Calculated properties

Formula & Symmetry & Case & Theory & Remark & Result \\
\hline
Fe-Pt-Ni compound FePtNi & I4mm & - & PBEsol+SOC & - & electronic DOS in a window of about ±0.2 eV centered on the Fermi energy 0.877 states/eV per atom; largest on-site spin moment 2.807 Bohr magnetons; max. abs. orbital moment on a single atom 0.060 Bohr magnetons \\
Ti2NbMoN2 (titanium niobium molybdenum nitride) & Imm2 & - & TM & doubtful: it includes the strain energy of another functional's geometry & formation energy per atom -0.98 eV per atom \\
Sc-Pt-Zn compound Sc3PtZn2 & P-3m1 & - & DFT (PBEsol) & - & (ρλ)_ab 11.73 10⁻¹⁶ Ω m²; ρλ along the c-axis 16.73 10⁻¹⁶ Ω m²; Voigt-Reuss-Hill Poisson ratio ν_VRH 0.315; vL (polycrystal) 4.754 km s⁻¹; polycrystalline transverse sound velocity 2.469 km s⁻¹; ΘD (elastic) 316.2 K \\
Ni-Ag-Cu-In compound Ni2AgCuIn2 & P3m1 & ε_biax = -1% in the (11-20) plane & SevenNet-l3i5 (machine-learned potential) & - & strain-induced change in total energy 1.150 meV atom⁻¹; avg. in-plane stress (+ = tension) -1.198 GPa \\